Computed values

Formula & Symmetry & Case & Method & Elastic constant C33 [GPa] & Elastic constant C44 [GPa] & Poisson's ratio (Hill average) & Longitudinal speed of sound in a polycrystal [km/s] & Transverse speed of sound in a polycrystal [km/s] & Elastic Debye temperature [K] \\
\hline
BaMgAg$_2$Nb$_2$O$_8$ & P$\bar{3}$ & constrained to the BaMgAg$_2$As$_2$O$_8$ lattice & DFT (r2SCAN) & 162.9 & 33.46 & 0.374 & 5.269 & 2.360 & 332.4 \\